## orthorhombic Al2TiO5 (010) covered by tetragonal HfO2 (101)
r2SCAN+rVV10 with HSE06 band edges results
valence band offset (HfO2 relative to Al2TiO5): 0.07 eV
conduction band offset (HfO2 relative to Al2TiO5): 1.65 eV

## a-SiO2/mostly crystalline HfO2 interface with a layer of Sc oxide at a coverage of 10.9×10¹⁴ cations/cm²
r2SCAN with HSE06's opening results
remark: a learned potential made the glass; this method failed its lab check
theoretical slab bandgap: 4.984 eV

## hexagonal BaAgSb (10-10) deposited on tetragonal ZnF2 (100)
r2SCAN+rVV10 results
ideal work of separation: 1.36 J/m^2
shortest film–substrate distance: 2.59 Å
interfacial dipole energy: -1.02 eV

## monolayer HfSSe stacked on monolayer MoTe2
r2SCAN+rVV10 with HSE06 band edges results
conduction band offset (HfSSe relative to MoTe2): -0.985 eV

## R-3m CuAlO2(01-12) on P-3m1 SrZn2P2(0001)
r2SCAN+rVV10 with HSE06 band edges results
valence band offset (CuAlO2 relative to SrZn2P2): -1.37 eV
conduction band offset (CuAlO2 relative to SrZn2P2): 0.68 eV

## cubic SrHg (100) deposited on PbFCl-type LaSF (001)
r2SCAN+rVV10 results
remark: this method failed a lab check: work of separation
ideal work of separation: 0.92 J/m^2

## P63/mmc Zr(10-10) on P-31m Li2ZrF6(10-11)
r2SCAN+rVV10 with HSE06 band edges results
remark: this method failed a lab check: a barrier's change between two metals on one substrate
electron injection barrier: 0.87 eV
hole injection barrier: 8.11 eV

## Si0.5Ge0.5 on Ge(001) with a substitutional S impurity (Ge or Si site) at the interface, 1.55×10¹⁴ atoms/cm²
HSE06 results
remark: the alloy is an ordered stand-in
energy of the substitutional solute deep inside the Ge region, relative to the primary interface site: 0.24 eV
interfacial interstitial energy relative to the main interface site: -0.19 eV
site energy w.r.t. the main interface site (substituting for Ge, 1st Si0.5Ge0.5 atomic layer): 0.02 eV
energy for Ge-site substitution in the second Si0.5Ge0.5 atomic layer with respect to the main interfacial site: 0.00 eV
energy difference ΔE (Ge site in the bulk-like region of Si0.5Ge0.5 minus main interfacial site): -0.03 eV